Calculated properties

With PET-OMat-S (machine-learned potential), we obtain for hexagonal Pt2Zn (P6_3/mmc) a V/N of 15 Å³ per atom.

With PBEsol+U, we obtain for trigonal Pb2NiF6 (P-3m1) a directional harmonic mean hole mass ⟨1/mh*⟩⁻¹ of 4.517 m₀, an arithmetic mean of the Voigt and Reuss shear moduli of 33.00 GPa, a VRH Young's modulus of 89.14 GPa, a stiffness matrix element C11 of 130.7 GPa, a stiffness matrix element C12 of 73.03 GPa and a stiffness matrix element C13 of 84.25 GPa.